orthorhombic ordered AlP0.5Sb0.5 (space group Pmc21, No. 26), under 2 GPa / r2SCAN meta-GGA / frequency of the lowest Γ-point optical mode (negative values denote imaginary frequencies): 55.93 cm^-1 / Tr(κ_L)/3 at 300 K: 33.74 W/m·K / κ_l,avg (300 K, no isotope scattering): 34.27 W/m·K